Calculations on the reaction O-H* + Si3H8 → O-SiH(SiH3)2* + H2 on amorphous Si₂N₂O with surface coverages of 1.7 nm⁻² for NH₂, 3.4 nm⁻² for OH and 3.4 nm⁻² for NH (surface cell area 1.18 nm²) with r2SCAN+rVV10 (remark: not checked against measurements; its edge-sharing tetrahedra may be unusually reactive; one patch of a glass that a learned potential made; the slab has a lower form) yield a reaction energy to the adsorbed products, relative to the separated reactants of -1.01 eV and a reaction energy to the fully separated products, referenced to the separated reactants of -1.04 eV.
Calculations on the asymmetric 44.4° grain boundary (1 -11 5)/(-1 -1 1) (Σ21) in bcc Mo with LAK + Landauer transport (remark: the same calculation in r2SCAN missed its lab check; a form of nearly equal energy has another resistance) yield an AR of 0.854 fΩ m², a mean electron reflectivity seen from the (1 -11 5) grain of 50.0 %, a mean electron reflectivity seen from the (-1 -1 1) grain of 49.7 % and a Landauer conductance divided by cross-sectional area of 0.5839 ×10¹⁵ S/m².
With ωB97M-V//ωB97X-D3(BJ), we obtain for the gas-phase dissociative electron attachment e⁻ + GeH2(NMe2) → GeH(NMe2) + H⁻ (remark: not checked against measurements) a thermodynamic threshold energy at 0 K of 0.87 eV.
With r2SCAN, we obtain for CsCl-type RhAl(110) + 1 adsorbed H atom per cell (surface cell area 100 Å²) (remark: not checked against measurements; a wider cell would probably scatter more) a k∥-conserving fraction of electron reflection of 0.99 and an electron band-switching probability on reflection of 0.03.
Calculations on Ga/Ta co-doped tetragonal Hf₀.₅Zr₀.₅O₂ (P42/nmc) with 12.5% Ga and 12.5% Ta on the cation sites (cell and ions relaxed to zero stress, single Hf₁₂Zr₁₂Ga₄Ta₄O₆₄ SQS cell) with r2SCAN+rVV10 yield a volume per cation site of 32.97 Å3.
With scalar-relativistic r2SCAN, we obtain for a two-atom system of uncharged Ar and As in free space (most stable electronic state found, plus sign indicates excess positive charge on the As side) a net electric dipole at a pair distance of 3 Å of -0.52 D, a net electric dipole at a pair distance of 3.25 Å of -0.30 D and a net electric dipole at a pair distance of 3.5 Å of -0.16 D.
Calculations on an O atom (neighbours Zn at 1.86 Å (which has 4 O), In at 2.17 Å (6 O), Ga at 2.21 Å (5 O), In at 2.21 Å (5 O); 2.59 Å from the defect) at an O vacancy (charge +1; the missing O was bonded to 2 In and 2 Zn; nearest metals In at 1.8 Å, In at 2.1 Å, Zn at 2.2 Å, Zn at 2.3 Å and Ga at 3.4 Å) in InGaZnO₄ in a low-density amorphous state at 5.24 g/cm³ with r2SCAN (remark: a learned potential made the glass; this form is never the stable one in HSE06) yield a site-projected s spin magnetisation (PAW sphere) of 0.004 electrons and a p-projected spin density integrated over the atomic PAW sphere of 0.041 electrons.
With r2SCAN, we obtain for Nᵢ in palladium silicide (Pd₂Si) [P-62m] (energetically preferred site, N with 2 neighboring Si) a lowest of the three local vibrational mode energies of N (host atoms fixed) of 23 meV, a N vibrational energy ħω (middle of three modes, frozen host lattice) of 23 meV and an energy of the highest of the three local vibrational modes of N in a frozen host lattice of 90 meV.
With ωB97M-V without VV10//ωB97X-D3(BJ), we obtain for gaseous Te(OMe) (name: methoxotellurium) a dipole moment of 1.24 D.
With HSE06, we obtain for Ti_Hf in baddeleyite-type hafnium oxide (charge -2, spin 1, about C1 symmetry, nucleus: Hf with 7 O at 1.97 to 2.29 Å, 3.92 Å from the atom with the most spin) a N↑ − N↓ in the atom's Voronoi cell of 0.009 electrons and an atomic d spin population ρd (PAW sphere) of 0.008 electrons.
Calculations on atomic Cl adsorbed on bare θ-TaN(0001), ending in Ta (coverage 1.12 per nm²) with RPBE (remark: the surface is metastable, as it has a lower form) yield a shortest Cl-Ta bond length between adsorbate and surface of 2.55 Å.
Calculations on CCHCHCHC* dissociation to CCHCCHC* + H* at the (0001) surface of ruthenium with harmonic transition-state theory on rev-vdW-DF2 (remark: this method missed its lab check on barriers) yield a 200 °C forward rate constant, log10(k/s⁻¹) of 2.6, a 300 °C forward rate constant, log10(k/s⁻¹) of 4.5, a 400 °C forward rate constant, log10(k/s⁻¹) of 5.8 and a log10 of the reverse rate constant in s⁻¹ at 300 °C, per site at unit coverages of 8.0.
Calculations on B interstitial inside the layer of free-standing monolayer 2H-MoSe₂ with HSE06 (remark: not checked against measurements) yield an E_form of the neutral defect relative to bulk α-B of 2.66 eV.
With r2SCAN, we obtain for a Zn atom (bonded to 4 O at 1.89 to 2.02 Å) in amorphous oxide with a metal composition of In:Ga:Zn = 2:1:1 (quenched sample no. 5, free of defects) (remark: such values missed their lab check; a learned potential made the glass) a nuclear quadrupole coupling constant C_Q of ⁶⁷Zn of 17.3 MHz and a quadrupolar asymmetry of 0.66.
With r2SCAN, we obtain for the Frank partial of vacancy type in C [Fd-3m] (Burgers vector 1/3⟨111⟩, line along ⟨110⟩, fault plane (111), lowest core structure found, dipole array with cores 11 Å apart) (remark: not checked against measurements; a split core, whose energy depends on the cell) a dislocation core energy with the core cutoff radius set to b of 2.544 eV/Å and an E_core + Eel + ESF per unit length of dislocation of 3.471 eV/Å.
Calculations on the gas-phase reaction ZnHBr → ZnH + Br with ωB97M(2)//PBE0-D3(BJ) yield a BDE_298 of 402.2 kJ/mol.
With ωB97X-D3(BJ), we obtain for the gas-phase insertion HfF4 + SiCl2 → Hf(SiCl2F)F3 a length of the reacting Hf–F bond in the first reactant of 1.90 Å, a Mayer bond order in reactant 1 of the Hf–F bond involved in the reaction of 0.98 and a Hirshfeld charge of Hf in the first reactant of 1.07 e.
With HSE06, we obtain for 4H-silver (remark: not checked against measurements) an areal ballistic conductance for transport normal to the (0001) plane of 0.849 ×10¹⁵ S/m², an areal ballistic conductance for transport normal to the (10-10) plane of 0.853 ×10¹⁵ S/m², an areal ballistic conductance for transport normal to the (11-20) plane of 0.909 ×10¹⁵ S/m², an areal ballistic conductance for transport normal to the (10-11) plane of 0.856 ×10¹⁵ S/m² and an orientation-averaged ballistic conductance per unit area of 0.868 ×10¹⁵ S/m².
Calculations on the reaction SiH2SiH2* → 2 SiH2* on Si-terminated hexagonal MoSi2(10-11) with optB88-vdW//rev-vdW-DF2 (remark: not checked against measurements) yield an energy of reaction with all species adsorbed separately of -0.19 eV.
With binary-encounter-Bethe (BEB) theory on Hartree-Fock orbitals with an ωB97M-V threshold, we obtain for gaseous Si(CH2SiMe3)(OMe)3 (name: trimethoxy(trimethylsilylmethyl)silane) (remark: not checked against measurements) a total cross section for ionization by electron impact at 10 eV of 0.0243 Å², a total cross section for ionization by electron impact at 12 eV of 0.407 Å², a total cross section for ionization by electron impact at 15 eV of 2.47 Å², a total cross section for ionization by electron impact at 20 eV of 8.60 Å², a total cross section for ionization by electron impact at 30 eV of 18.4 Å² and a total cross section for ionization by electron impact at 50 eV of 26.9 Å².
Calculations on the aqueous conversion of [Ga(CH3N5)2(OH)2(H2O)2]⁺ (octahedral, singlet, ligand bound by 2 ring N, protonated at ring N ×2) to [Ga(CH3N5)2(OH)2(H2O)]⁺ (trigonal bipyramidal, singlet, ligand bound by 2 ring N, protonated at ring N ×2) (balanced by liquid water; ligand, in any protonation state: 5-aminotetrazolate) with ωB97M-V/SMD//B3LYP-D4 with 12 explicit outer waters and a learned potential's vibrations (remark: not checked against measurements; unsure by about 10 kJ/mol; a structure keeps a stray imaginary mode) yield a standard Gibbs energy difference (products − reactants) at 25 °C of 5.0 kJ/mol.
Calculations on the reaction Si-OH + NH3 → Si-NH2 + H2O of one molecule with one Si-OH bond in amorphous SiO₂ containing one OH for every six silicon atoms (simulated as Si₃₆O₇₅H₆) (one typical bond, r(Si–O) = 1.61 Å, CN(attacked Si) = 4 O, CN(leaving O) = 1 H + 1 Si, θ at O = 125° relative to the bond) with transition-state theory on r2SCAN+rVV10 (remark: not checked against measurements; the glass is a bond-switching model; no tunnelling or back reaction) yield a log₁₀ A (pre-exponential factor A in s⁻¹, with zero-point correction, 900 °C) of 14.0.
Calculations on the gas-phase reaction WOBr4 + H2 → W(O)HBr3 + HBr with CCSD(T)//PBE0-D3(BJ) (remark: not checked against measurements) yield a reaction enthalpy ΔHr at T = 298 K of 59.2 kJ/mol.
With PBE0-D3(BJ)/SMD//B3LYP-D4 with no outer waters, we obtain for the solution-phase exchange [WF₆(OH)]⁻ + HF ⇄ [WF₇]⁻ + H₂O (solvent: water) (remark: not checked against measurements, and ωB97M-V/SMD's mean absolute error on binding constants is 8.1 log units) a log Keq at 25 °C of 1.9.